DFT results

Crystal  Case  Method  Remark  Result
gas-phase reaction Si(OMe)3(OEt) → Si(OH)(OMe)3 + C2H4  -  PBE0-D3(BJ)  -  magnitude of the imaginary frequency at the transition state 1745 cm-1; d(C-H) of the breaking bond in the transition state 1.309 Å; d(O-C) of the breaking bond in the transition state 2.020 Å; dTS(O-H), forming bond 1.375 Å
freestanding anatase-phase (I41/amd) TiO₂ nanosheet with (101) faces and 4 cation layers  cell: 2×1, cell area: 39 Å², HF uptake: 2 per face per cell  r²SCAN+rVV10  not checked against measurements; sensitive to the arrangement of H  unsigned vacuum potential jump ΔV_vac between opposite faces 0.00 eV; ΔIP vs. bare film (bulk VBM reference, mean of both surfaces) 0.11 eV
clean a-Al₂O₃ surface  reaction Hf(NMe2)4 → Hf(NMe2)3* + NMe2* (Hf(NMe2)4 = tetrakis(dimethylamido)hafnium) at a full inhibitor layer of (dimethylamino)trimethylsilane (bound by SiMe3(NMe2) → SiC4H12N* + CH3*; 0.9 per nm²), cell footprint 1.11 nm², gas pressure set to 10 Pa  transition-state theory on optB88-vdW//r²SCAN+rVV10  not checked against measurements; an unconfirmed saddle; one patch of a glass that a learned potential made; the product can fall back, so it assumes a further step that takes 1 s; with estimated vibrations  lg(r_net / s⁻¹) per site, competing pathways excluded, T = 150 °C -11.7; lg(r_net / s⁻¹) per site, competing pathways excluded, T = 250 °C -12.7; lg(r_net / s⁻¹) per site, competing pathways excluded, T = 350 °C -13.8
the gas-phase reaction Hf(NMe2)(OiPr)3 → Hf(NMe2)(OiPr)2 + OiPr  -  PBE0-D3(BJ)  not checked against measurements  BDE_298 478.2 kJ mol⁻¹; reaction entropy at 298 K and 1 bar 188 J/(mol K)
SiIN(CH3)2 adsorbed on Si-terminated hexagonal MoSi2(10-11)  -  optB88-vdW//rev-vdW-DF2  the same calculation in rev-vdW-DF2 missed its lab check  formation energy, gas references CH₄, NH₃, SiH₄, HI and H₂ -0.88 eV
Al–F bond scission of AlF* to Al* + F* over Ir(111)  -  r²SCAN+rVV10//rev-vdW-DF2  the same calculation in rev-vdW-DF2 missed its lab check  activation barrier relative to the adsorbed reactant 2.68 eV; ETS relative to the gas-phase reactant -1.34 eV
a-InGaZnO₄  In atom (neighbours O at 2.13, 2.13, 2.14 and 2.16 Å; H at 1.78 Å; nearest metal Zn at 2.99 Å; 1.78 Å from the defect) at an O vacancy holding two H (charge 0; as two H on metals; the missing O was bonded to 1 In, 1 Ga and 1 Zn; nearest metals Ga at 1.9 Å, Zn at 2.3 Å, In at 2.5 Å, Ga at 2.8 Å and Ga at 3.1 Å)  HSE06 ΔSCF on r²SCAN geometries  not checked against measurements; a learned potential made the glass; includes a lasting rearrangement of the glass  core-electron binding energy shift ΔCEBE of In 3d from the In mean in the defect-free film 0.20 eV
oxygen interstitial (O_i) in a-In-Ga-Zn-O with In:Ga:Zn = 3:1:1  at a site where it rests at charge 0 as a peroxide ion, with O bonded to Zn at 1.96 Å, In at 2.22 Å, In at 2.26 Å, and O bonded to Ga at 2.03 Å, Zn at 2.05 Å, In at 2.59 Å  r2SCAN meta-GGA  a learned potential made the glass; not checked against measurements, and a related check on crystals missed; one site in one model  charge-state transition level (0/2-) referenced to the VBM 0.51 eV
bare TiN (100) substrate  C atom (bonded to 3 H and Ga, and to Ti of the surface) of intact adsorbed GaMe3, adsorption density 0.86 nm⁻²  RPBE ΔSCF on r²SCAN+rVV10 geometries  its lab check passed, but had no case like this; the hole is probably overscreened in this small cell  C 1s BE (vs. EF, one-point calibration to experiment) 284.55 eV
GaN (space group P63mc) with 2.08% Te occupancy of the N sites (9.2×10²⁰ Te atoms per cm³)  periodically repeated neutral dopants, lattice constants fixed at the undoped r2SCAN values, no SOC  HSE06 on r²SCAN geometries  not checked against measurements  number of free electrons per dopant atom 1; theoretical intrinsic band gap of the host material 3.197 eV
methylated amorphous SiO2 (a model of SiOCH), with 2.8 Si-CH3 and 1.4 OH per nm², carrying the product of C-H* + RuO4 → C-(RuO4·H)*  reaction RuO2(OH)(μ-O)* + H2 → RuHO(OH)2(μ-O)*, 1.45 nm² cell, gas at 10 Pa  transition-state theory on optB88-vdW//r²SCAN+rVV10  not checked against measurements; one patch of a glass that a learned potential made; the product can fall back, so it assumes a further step that takes 1 s; the slab may have a lower form  lg(r_net / s⁻¹) per site, competing pathways excluded, T = 150 °C -11.5; lg(r_net / s⁻¹) per site, competing pathways excluded, T = 250 °C -8.8; lg(r_net / s⁻¹) per site, competing pathways excluded, T = 350 °C -7.2; lg(r_net / s⁻¹) per site, competing pathways excluded, T = 450 °C -7.4
antipolar Pbca phase of Hf₀.₅Zr₀.₅O₂ with 12.5% Ce substitution on the cation sublattice  fully relaxed, single Hf₁₄Zr₁₄Ce₄O₆₄ SQS  DFT-LDA  -  min(apc, bpc, cpc) 5.029 Å; intermediate axis length of the pseudocubic unit cell 5.072 Å; long-axis lattice parameter of the pseudocubic cell 5.226 Å
SiI₃N(CH₃)₂_ads → SiI₂N(CH₃)₂_ads + I_ads on silicon-terminated tetragonal WSi₂(112)  -  harmonic transition-state theory on RPBE//rev-vdW-DF2  -  log₁₀(k_−1/s⁻¹), reverse step, per site with θ = 1 for each reacting adsorbate, T = 300 °C -3.8; log10 of the reaction probability per gas-surface collision at 300 °C -13.1
HfF4(100)  ligand transfer F* + B(CH3)3 → CH3* + BF(CH3)2, which hands CH3 to a top Hf atom (originally bonded to 6 F), 1.52 nm² cell  RPBE//r²SCAN+rVV10  not checked against measurements  pre-reaction adsorption energy, negative for a bound state 0.56 eV; reaction energy at infinite separation of both reactants and products 0.81 eV; ΔE_rxn (separated reactants → adsorbed products, before desorption) 1.13 eV; desorption energy of the product molecule -0.32 eV
perovskite GdScO3  stress-free, space group Pnma, pseudocubic axes a ≤ b ≤ c  DFT (PBEsol)  the same calculation in PBEsol on the r2SCAN+rVV10 structure missed its lab check  clamped-ion permittivity ε∞,a 4.93; high-frequency dielectric constant along b 4.93; high-frequency dielectric constant along c 4.66
isolated neutral C–Cl atom pair  different orbitals for different spins, lowest state found  scalar-relativistic r²SCAN  -  number of excess majority-spin electrons at a distance of 0.35 Å 1; number of excess majority-spin electrons at a distance of 0.4 Å 1; number of excess majority-spin electrons at a distance of 0.45 Å 1; number of excess majority-spin electrons at a distance of 0.5 Å 1; number of excess majority-spin electrons at a distance of 0.6 Å 3; number of excess majority-spin electrons at a distance of 0.7 Å 3
clean ruthenium (0001) surface  reaction [C5H5N]* + Ru(tmm)(CO)3 → [C5H5N]Ru(tmm)(CO)2* + CO (Ru(tmm)(CO)3 = tricarbonyl(trimethylenemethane)ruthenium) at a full inhibitor layer of pyridine (bound by pyridine → pyridine*; 2.5 per nm²), cell footprint 1.57 nm², gas pressure set to 10 Pa  transition-state theory on r²SCAN+rVV10  not checked against measurements; an unconfirmed saddle; with estimated vibrations  log10 of the attempt frequency for reaction from the adsorbed state in s⁻¹ at 250 °C 12.5; log10 of the surface reaction rate constant relative to the adsorbed state, k in s⁻¹, T = 250 °C -3.2
Mo on Al's site in a stack of amorphous Al2O3 between Mo(110) electrodes  in amorphous Al₂O₃, 9.0 Å from the outermost electrode layer at interface 1, site with 4 O nearest neighbours, areal density 8.9×10¹³ cm⁻²  HSE06 hybrid DFT  one site in one model; another charge is nearly as low  charge state q(EF = EF,electrode) 1 e; defect-to-electrode electron transfer (Bader charge analysis) 0.33; shortest bond distance from the Mo atom, to a neighboring O 1.81 Å; net atomic charge of Mo from Bader analysis 2.27 e
rutile TiO₂ with 2 Al_Ti and 1 V_O per 8-f.u. cell  pseudomorphic (101) film on SnO₂, lowest-energy arrangement identified, space group P1, parent rutile axes, single-domain constant-strain response at 0 K  DFT (PBEsol)  the same calculation in r2SCAN+rVV10 missed its lab check; the cell is polar, so this may be a frozen ferroelectric's response; undoped rutile TiO2 comes out much too soft  mean static relative permittivity 57.7; static k value in the film thickness direction 70.9; static κ along the a axis 35.5; static εr along b 39.4; static relative permittivity along the c axis 98.1
formation of the [Ti(C₃H₂O₄)(OH)₃(H₂O)]⁻ anion by H⁺ release from aqueous [TiO(C₃H₂O₄)(H₂O)₃]  ligand, in any protonation state: malonate  r²SCAN-D4/SMD//B3LYP-D4 with no outer waters and a literature proton hydration energy  the same calculation in ωB97M-V/SMD missed its lab check; the method's mean absolute error on like measurements is 4.0 log units  ionisation constant pKa at 25 °C -0.2
amorphous SiOCN with 11% H (modelled as Si40O40N18C10H14)  reaction Si-C + H2 → Si-H + H-C of one molecule with one Si-C bond, at one 1.98 Å bond picked for a low transition state, with the attacked Si bonded to 2 O, 1 N and 1 C, and the leaving C to 2 H and 2 Si at angles of 97°, 109° and 140° to the bond  transition-state theory on r²SCAN+rVV10  not checked against measurements; the glass is a bond-switching model; other bonds change too; no tunnelling or back reaction  log₁₀(k0/s⁻¹) at 25 °C, with the zero-point term absorbed into the prefactor k0 11.1; log10 rate coefficient (s⁻¹, molecule already at the bond, 400 °C) -2.4; decadic logarithm of the rate in s⁻¹, normalised per bond, with the dissolved molecules in equilibrium with 1 bar of gas at 400 °C -6.4; log₁₀(k0/s⁻¹) at 400 °C, with the zero-point term absorbed into the prefactor k0 11.0; log10 rate coefficient (s⁻¹, molecule already at the bond, 900 °C) 3.1; decadic logarithm of the rate in s⁻¹, normalised per bond, with the dissolved molecules in equilibrium with 1 bar of gas at 900 °C -0.8
gaseous GaEt2Cl  name: chlorodiethylgallium  ωB97M-V without VV10//ωB97X-D3(BJ)  -  electric dipole moment 2.87 D
gas-phase dissociative electron attachment e⁻ + SnCl2(OMe) → SnCl(OMe)⁻ + Cl  -  B2GP-PLYP-D3(BJ)//ωB97X-D3(BJ)  not checked against measurements  0 K thermochemical threshold energy 0.65 eV
gas-phase reaction GeI4 + H2S → GeI3(SH) + HI  -  PBE0-D3(BJ)  not checked against measurements; the barrier from the reactants' complex may be much higher  ΔH‡ (298 K), one step, relative to separated reactants 110.5 kJ mol⁻¹; activation entropy ΔS‡ at 298 K and 1 bar, elementary step, referenced to the isolated reactants -136 J/(mol K)